Simulation summary

antifluorite Na2O / r2SCAN+U / percentage of the positive CTE contribution offset by negative-Grüneisen modes at 300 K (r2SCAN+U): 0.00 % / mean linear CTE at 300 K (r2SCAN+U, full QHA): 29.6 ppm/K / E·⟨α_L⟩² (⟨α_L⟩ from r²SCAN+U at T = 300 K): 57.8 J/(m³ K²)
lithium manganese oxide Li11Mn13O32 (space group C2/m, No. 12) / r2SCAN+U / percentage of the positive CTE contribution offset by negative-Grüneisen modes at 300 K (r2SCAN+U): 0.00 % / mean linear CTE at 300 K (r2SCAN+U, full QHA): 10.6 ppm/K / strength of the thermoelastic relaxation at 300 K from r2SCAN with a Hubbard U correction: 9.92 parts per thousand